According to r2SCAN meta-GGA, Al1 Pd1 Pt1 Y1 in P6̄m2, #187 has a wavelength of the dip in reflectivity of 490 nm and a reflectance R(λ_dip) of 34 %. At the r²SCAN+rVV10 level, Bi2 Ni1 Sr1 in C2/m, #12 shows a wavelength of the dip in reflectivity of 440 nm and a reflectance R(λ_dip) of 33 %. According to r2SCAN meta-GGA, Al1 Pd1 Pr1 in P6̄2m, #189 has a wavelength of the dip in reflectivity of 410 nm and a reflectance R(λ_dip) of 46 %. According to r2SCAN meta-GGA, Au1 Ba2 Ge2 Zn1 in P6̄m2, #187 has a wavelength of the dip in reflectivity of 440 nm and a reflectance R(λ_dip) of 26 %.